Simulation summary

ordered W₀.₅Mo₀.₅S₂ in P-3m1, neutral Mo vacancy defect, 48-atom simulation cell
functional: HSE
remark: doubtful: the moment doesn't fit the electron count, so bands are partly filled on this k-mesh
total magnetic moment per cell: 1.616 Bohr magnetons
largest atomic spin magnetic moment: 0.155 Bohr magnetons